[r2SCAN] LaIrPtP2 in P4/nmm: volume-normalized absorption cross section of a small nanosphere in water (400–700 nm) = 15 μm²/μm³, volume-normalized absorption cross section of a small nanosphere in water (700–1350 nm) = 9.2 μm²/μm³
[r2SCAN] PtAu2 in R-3m: volume-normalized absorption cross section of a small nanosphere in water (400–700 nm) = 20 μm²/μm³, volume-normalized absorption cross section of a small nanosphere in water (700–1350 nm) = 4.2 μm²/μm³
[r2SCAN] IrPd3Pt4 in I4/mmm: volume-normalized absorption cross section of a small nanosphere in water (400–700 nm) = 10 μm²/μm³, volume-normalized absorption cross section of a small nanosphere in water (700–1350 nm) = 1.8 μm²/μm³
[r2SCAN] Th2Pd2In in P4/mbm: volume-normalized absorption cross section of a small nanosphere in water (400–700 nm) = 17 μm²/μm³, volume-normalized absorption cross section of a small nanosphere in water (700–1350 nm) = 5.1 μm²/μm³
[r2SCAN] La2Ir4Ga3Sn in P-4m2: volume-normalized absorption cross section of a small nanosphere in water (400–700 nm) = 15 μm²/μm³, volume-normalized absorption cross section of a small nanosphere in water (700–1350 nm) = 4.9 μm²/μm³
[r²SCAN+rVV10] HgBi2 in C2/c: volume-normalized absorption cross section of a small nanosphere in water (400–700 nm) = 17 μm²/μm³, volume-normalized absorption cross section of a small nanosphere in water (700–1350 nm) = 1.7 μm²/μm³
[r2SCAN] Cu3GeSe2S2 in Fmm2: volume-normalized absorption cross section of a small nanosphere in water (400–700 nm) = 9.9 μm²/μm³, volume-normalized absorption cross section of a small nanosphere in water (700–1350 nm) = 14 μm²/μm³
[r2SCAN] VFeCo in I4mm: volume-normalized absorption cross section of a small nanosphere in water (400–700 nm) = 8.8 μm²/μm³, volume-normalized absorption cross section of a small nanosphere in water (700–1350 nm) = 5.0 μm²/μm³
[r²SCAN+rVV10] PdIn6Sb2 in P-62m: volume-normalized absorption cross section of a small nanosphere in water (400–700 nm) = 9.4 μm²/μm³, volume-normalized absorption cross section of a small nanosphere in water (700–1350 nm) = 2.3 μm²/μm³
[r2SCAN] ScRhIrIn in F-43m: volume-normalized absorption cross section of a small nanosphere in water (400–700 nm) = 17 μm²/μm³, volume-normalized absorption cross section of a small nanosphere in water (700–1350 nm) = 4.7 μm²/μm³
[r2SCAN] Mg5NiAg2 in Pbam: volume-normalized absorption cross section of a small nanosphere in water (400–700 nm) = 13 μm²/μm³, volume-normalized absorption cross section of a small nanosphere in water (700–1350 nm) = 3.3 μm²/μm³
[r2SCAN] TaPd8Zn2 in C2/m: volume-normalized absorption cross section of a small nanosphere in water (400–700 nm) = 11 μm²/μm³, volume-normalized absorption cross section of a small nanosphere in water (700–1350 nm) = 4.1 μm²/μm³
[r2SCAN] Sc3NiCu2Zn3 in P-62m: volume-normalized absorption cross section of a small nanosphere in water (400–700 nm) = 20 μm²/μm³, volume-normalized absorption cross section of a small nanosphere in water (700–1350 nm) = 6.5 μm²/μm³
[r2SCAN] SmNiP in P63/mmc: volume-normalized absorption cross section of a small nanosphere in water (400–700 nm) = 20 μm²/μm³, volume-normalized absorption cross section of a small nanosphere in water (700–1350 nm) = 6.9 μm²/μm³
[r2SCAN] VCrRuGe in F-43m: volume-normalized absorption cross section of a small nanosphere in water (400–700 nm) = 6.2 μm²/μm³, volume-normalized absorption cross section of a small nanosphere in water (700–1350 nm) = 3.4 μm²/μm³
[r2SCAN] AgMg5Se6 in C2/m: volume-normalized absorption cross section of a small nanosphere in water (400–700 nm) = 2.4 μm²/μm³, volume-normalized absorption cross section of a small nanosphere in water (700–1350 nm) = 11 μm²/μm³
[r2SCAN] AlB2-type yttrium diboride: volume-normalized absorption cross section of a small nanosphere in water (400–700 nm) = 15 μm²/μm³, volume-normalized absorption cross section of a small nanosphere in water (700–1350 nm) = 14 μm²/μm³
[r2SCAN] Ta5Mn4Ru in P4/mmm: volume-normalized absorption cross section of a small nanosphere in water (400–700 nm) = 7.1 μm²/μm³, volume-normalized absorption cross section of a small nanosphere in water (700–1350 nm) = 2.7 μm²/μm³
[r2SCAN] Ir2Pd3 in R-3m: volume-normalized absorption cross section of a small nanosphere in water (400–700 nm) = 9.6 μm²/μm³, volume-normalized absorption cross section of a small nanosphere in water (700–1350 nm) = 1.7 μm²/μm³
[r2SCAN] Ti3CAs in Cmcm: volume-normalized absorption cross section of a small nanosphere in water (400–700 nm) = 15 μm²/μm³, volume-normalized absorption cross section of a small nanosphere in water (700–1350 nm) = 5.0 μm²/μm³
[r2SCAN] V4CuAuC2 in P-6m2: volume-normalized absorption cross section of a small nanosphere in water (400–700 nm) = 14 μm²/μm³, volume-normalized absorption cross section of a small nanosphere in water (700–1350 nm) = 4.3 μm²/μm³
[r2SCAN] Hf3Pd7 in C2/m: volume-normalized absorption cross section of a small nanosphere in water (400–700 nm) = 9.6 μm²/μm³, volume-normalized absorption cross section of a small nanosphere in water (700–1350 nm) = 4.4 μm²/μm³
[r2SCAN] ZrRu5Ga4 in P4/mmm: volume-normalized absorption cross section of a small nanosphere in water (400–700 nm) = 13 μm²/μm³, volume-normalized absorption cross section of a small nanosphere in water (700–1350 nm) = 9.7 μm²/μm³
[r2SCAN] HfZr2P2 in P4/mbm: volume-normalized absorption cross section of a small nanosphere in water (400–700 nm) = 15 μm²/μm³, volume-normalized absorption cross section of a small nanosphere in water (700–1350 nm) = 5.0 μm²/μm³